Simulation summary

* GeSe [Cmcm]: HSE06 with spin-orbit coupling minimum direct gap minus fundamental gap from HSE06 with spin-orbit coupling 0.31 eV, HSE06 band gap reduction due to spin-orbit coupling 0.02 eV
* B2 Be2 F1 La1 O6 [Pmn2$_1$]: HSE06 with spin-orbit coupling minimum direct gap minus fundamental gap from HSE06 with spin-orbit coupling 0.33 eV, HSE06 band gap reduction due to spin-orbit coupling -0.01 eV
* Rb2PtAs2 [Cmcm]: HSE06 with spin-orbit coupling minimum direct gap minus fundamental gap from HSE06 with spin-orbit coupling 0.02 eV, HSE06 band gap reduction due to spin-orbit coupling 0.02 eV
* Ca1 Li1 Mg1 P1 Te1 [P3m1]: HSE06 with spin-orbit coupling minimum direct gap minus fundamental gap from HSE06 with spin-orbit coupling 0.35 eV, HSE06 band gap reduction due to spin-orbit coupling 0.20 eV
* SnSiTe2 [Cm]: HSE06 with spin-orbit coupling minimum direct gap minus fundamental gap from HSE06 with spin-orbit coupling 0.15 eV, HSE06 band gap reduction due to spin-orbit coupling 0.10 eV
* Tl4O3 [P21/m]: HSE06 with spin-orbit coupling minimum direct gap minus fundamental gap from HSE06 with spin-orbit coupling 0.26 eV, HSE06 band gap reduction due to spin-orbit coupling 0.06 eV
* wurtzite BBi: HSE06 with spin-orbit coupling minimum direct gap minus fundamental gap from HSE06 with spin-orbit coupling 0.00 eV, HSE06 band gap reduction due to spin-orbit coupling 0.24 eV
* Li3Ti4Ni4In3Sn [R3m]: HSE06 with spin-orbit coupling minimum direct gap minus fundamental gap from HSE06 with spin-orbit coupling 0.09 eV, HSE06 band gap reduction due to spin-orbit coupling 0.00 eV
* AgI [P63mc]: HSE06 with spin-orbit coupling minimum direct gap minus fundamental gap from HSE06 with spin-orbit coupling 0.00 eV, HSE06 band gap reduction due to spin-orbit coupling 0.33 eV